Simulation summary

## (110)-oriented AuC$_{2}$Na surface (space group P4/mmm), 7.9-Å-thick slab
LDA results
conduction band minimum below the vacuum level: 4.4 eV

## Tl2GeF6 (space group P-3m1), (11-20) surface, 11.6 Å film
PBEsol results
conduction band minimum below the vacuum level: 3.0 eV

## (010)-oriented La$_{2}$OS$_{2}$ surface (space group Cmc2$_{1}$), 15.3-Å-thick slab
r²SCAN results
conduction band minimum below the vacuum level: 2.5 eV

## CaCrO3, (001) film, about 8 Å thick, with S for the outermost O
HSE06 results
remark: doubtful
conduction band minimum below the vacuum level: 5.4 eV

## (10$\bar{1}$0)-oriented beta-CN$_{2}$Sr surface (space group R$\bar{3}$m), 5.7-Å-thick slab
HSE06 results
conduction band minimum below the vacuum level: 2.8 eV

## (11$\bar{2}$0)-oriented AgAs$_{2}$Rb$_{5}$ surface (space group R$\bar{3}$m), 8.9-Å-thick slab
HSE06 results
conduction band minimum below the vacuum level: 2.4 eV

## BrH$_{4}$P (space group P4/nmm), 2D sheet, 1 monolayer
HSE06+D3 results
conduction band minimum below the vacuum level: 1.7 eV

## (100)-oriented MgO$_{2}$Zn surface (space group P$\bar{4}$m2), 8.1-Å-thick slab
PBEsol results
conduction band minimum below the vacuum level: 3.7 eV

## (100)-oriented As$_{3}$In$_{5}$PSb surface (space group Imm2), 8.7-Å-thick slab
HSEsol results
conduction band minimum below the vacuum level: 3.9 eV

## ClH$_{2}$La (space group R$\bar{3}$m), 2D sheet, 1 monolayer
LDA results
conduction band minimum below the vacuum level: 4.2 eV

## (10$\bar{1}$1)-oriented CaO$_{3}$Ti surface (space group R$\bar{3}$), 17.4-Å-thick slab
r²SCAN+rVV10 results
conduction band minimum below the vacuum level: 1.2 eV

## (010)-oriented Cd$_{2}$MgO$_{4}$Zn surface (space group C2/m), 6.3-Å-thick slab
r²SCAN results
conduction band minimum below the vacuum level: 4.5 eV

## (11$\bar{2}$0)-oriented I$_{3}$InSn surface (space group R$\bar{3}$), 8.0-Å-thick slab
SCAN results
conduction band minimum below the vacuum level: 3.4 eV

## Ga3Al2As4Sb (space group Cm), (010) surface, 8.2 Å film
LDA results
conduction band minimum below the vacuum level: 4.1 eV

## (010)-oriented Pb$_{5}$Se$_{4}$Te surface (space group Immm), 9.3-Å-thick slab
HSE06 results
conduction band minimum below the vacuum level: 3.6 eV

## (11$\bar{2}$0)-oriented WZ AlAs surface, 6.0-Å-thick slab
HSE06@PBE results
conduction band minimum below the vacuum level: 4.1 eV
experimental value: AlAs (zincblende, F-43m): electron affinity 3.5 eV (298 K)

## (110)-oriented BiCuF$_{2}$S surface (space group Cmcm), 3.7-Å-thick slab
HISS+SOC results
conduction band minimum below the vacuum level: 3.3 eV

## LaAuZnAs2 (space group P3m1), (11-20) surface, 4.3 Å film
r²SCAN+SOC results
conduction band minimum below the vacuum level: 2.9 eV

## (100)-oriented Al$_{3}$Ga$_{2}$N$_{5}$ surface (space group C2/m), 9.8-Å-thick slab
PBEsol results
conduction band minimum below the vacuum level: 2.9 eV

## (100)-oriented Ag$_{3}$PTe$_{4}$ surface (space group Pmn2$_{1}$), 8.6-Å-thick slab
PBEsol results
conduction band minimum below the vacuum level: 3.8 eV

## vacancy-ordered double perovskite K2TiCl6 (space group Fm-3m), (111) surface, 5.6 Å film
TM results
conduction band minimum below the vacuum level: 4.5 eV

## (100)-oriented F$_{6}$FeY surface (space group C2/m), 13.1-Å-thick slab
PBEsol results
conduction band minimum below the vacuum level: 7.9 eV

## FrCrSe2, (11-20) film, about 8 Å thick (on the ordered crystal's own axes), with Cs for the outermost Fr
HSE06 results
conduction band minimum below the vacuum level: 2.6 eV

## (100)-oriented AsCdCs surface (space group P4/nmm), 13.8-Å-thick slab
PBEsol results
conduction band minimum below the vacuum level: 2.5 eV